First-principles data

Q: What does r2SCAN give for an Ag_Ca center in CaMgSc4O8 [#160] (1/4 substitution)?
A: The substitution energy is 6.7 eV.

Q: What does AM05 give for a B_C center in rhombohedral BaCN2 (1/12 substitution) (remark: doubtful: it includes the strain energy of another functional's geometry)?
A: The substitution energy is 1.2 eV.

Q: What does vdW-DF give for a C_Ge center in trigonal GeSb4Te7 (1/4 substitution) (remark: doubtful: it includes the strain energy of another functional's geometry)?
A: The substitution energy is 4.2 eV.

Task: estimate the r2SCAN result for a Pt_Au center (next to 2 Al, 7 Au and 1 Sr) in SrAu10Al2 [#2] (1/20 substitution).
Answer: substitution energy -0.3 eV

Task: estimate the PET-MAD-S 1.6 (machine-learned potential) result for a Be_Cd center in chalcopyrite CdSiAs2 (1/8 substitution).
Answer: substitution energy 0.3 eV

Q: What does PET-OMat-S (machine-learned potential) give for V substituting for Zr in ZrRh3Zn2 [P-3m1] (1 in 6)?
A: The substitution energy is 1.2 eV.

Q: What does r2SCAN give for a Cu_Fe center (4-fold site) in parahibbingite (H3Fe2O3Cl) (1/8 substitution) (remark: doubtful: the reference from which the result counts may be unsound)?
A: The substitution energy is 0.7 eV.

Q: What does PET-OMat-S (machine-learned potential) give for a Fe_Nb center in Nb3S4 [#176] (1/12 substitution)?
A: The substitution energy is 2.1 eV.

Task: estimate the r2SCAN result for a Sb_Hf center in rock-salt HfN (1/27 substitution).
Answer: substitution energy 7.7 eV

Q: What does HSE06 give for a P_Bi center in rhombohedral BiAlO3 (1/8 substitution) (remark: doubtful: it includes the strain energy of another functional's geometry)?
A: The substitution energy is -0.6 eV.

Q: What does MS-B86bl give for a Cd_Sn center in Ca2SnO4 [#55] (1/4 substitution) (remark: doubtful: it includes the strain energy of another functional's geometry)?
A: The substitution energy is 5.0 eV.

Q: What does r2SCAN+rVV10 give for a B_Al center (site 3 of 4) in In3Al4P6As [#8] (1/12 substitution)?
A: The substitution energy is 2.2 eV.

Task: estimate the PBEsol result for an In_Cd center in Ca2CdBi2 [#36] (1/6 substitution) (remark: doubtful).
Answer: substitution energy 0.5 eV

Task: estimate the r2SCAN+D3(BJ) result for a Ga_Zn center in CdSnZnO3 [#11] (1/4 substitution).
Answer: substitution energy -0.2 eV

Q: What does HSE06 give for Pt substituting for Cu in MgCu4Bi [F-43m] (1 in 16)?
A: The substitution energy is -1.1 eV.

Q: What does LDA give for Si substituting for P (site 2 of 2) in Al3P2As [P21] (1 in 16) (remark: doubtful: it includes the strain energy of another functional's geometry)?
A: The substitution energy is 2.6 eV.

Task: estimate the MACE-MPA-0 (machine-learned potential) result for a Sc_Cu center in T′-La2CuO4 (1/5 substitution).
Answer: substitution energy -5.3 eV

Task: estimate the SevenNet-l3i5 (machine-learned potential) result for a Hg_Zn center (site 2 of 6) in CdZn6S7 [#160] (1/18 substitution).
Answer: substitution energy 1.5 eV

Task: estimate the SevenNet-l3i5 (machine-learned potential) result for C substituting for N (site 1 of 5) in Cr2TiW2N5 [P3m1] (1 in 20).
Answer: substitution energy 0.6 eV

Q: What does LDA give for an As_S center (site 3 of 3) in TaMo3S6Se2 [#187] (1/18 substitution) (remark: doubtful: it includes the strain energy of another functional's geometry)?
A: The substitution energy is 1.9 eV.

Task: estimate the HSE06 result for Ca substituting for Ti in B11 TiAu [P4/nmm] (1 in 16).
Answer: substitution energy 2.1 eV

Task: estimate the r2SCAN result for a Ni_Pt center (next to 1 Mg and 11 Pt) in MgPt8 [#139] (1/24 substitution).
Answer: substitution energy 0.3 eV

Task: estimate the BEEF-vdW result for a Zn_Al center in NiAs-type AlAs [#194] (1/18 substitution) (remark: doubtful: it includes the strain energy of another functional's geometry).
Answer: substitution energy 0.7 eV

Task: estimate the WC result for a S_I center (5-fold site) in Ba4PoI4 [#12] (1/12 substitution) (remark: doubtful: it includes the strain energy of another functional's geometry).
Answer: substitution energy -1.5 eV